First-principles data

Formula; Space group; Case; Functional; Remark; Result
Ba3GeSe4; P4/mmm; -; PBEsol; doubtful; hole effective mass (harmonic mean over directions) 0.540 m_e
In4Cu4Se7S; Imm2, #44; -3.6% strain applied along the [010] axis; HSE06; -; calculated bandgap 0.70 eV
AlPtCoTa; F-43m, #216; -; MACE-MPA-0 (machine-learned potential); -; volume 14.6 Å3/atom
TiSiC2; P63mc, #186; -; PET-OMat-S (machine-learned potential); -; "c44 41.78 GPa; ν_VRH 0.310; longitudinal acoustic velocity (polycrystalline average) 8.860 km/s; speed of sound (shear waves, polycrystal) 4.645 km/s; elastic-constant Debye temperature T_D 677.0 K"
SnBr2I2; C2/c, #15; at 1.5 GPa; r2SCAN+D3(BJ); -; volume 36.2 Å3/atom
ordered Sc0.5In0.5N; P3m1, #156; -; PBEsol; -; formation enthalpy -0.92 eV/atom
SnV2; Cmcm, #63; -; r²SCAN; -; volume 15.7 Å3/atom
In3AlAs4; Cmmm; -; PET-OMat-S (machine-learned potential); -; volume 22.6 Å3/atom